Simulation summary

Na2Au [I4/mcm], (100) surface by GGA-PBE → electron work function 2.5 eV
Ru: the Ru(0001) surface with 2 O and 1 H added, structure d7c77b by PBEsol → ΔE vs. initial structure -0.98 eV
TaRhBa2O6 [No. 225] by r²SCAN → volume 13 A^3/atom
PdScAs [No. 129] by r2SCAN+rVV10 → net spin moment 0.0 μ_B/atom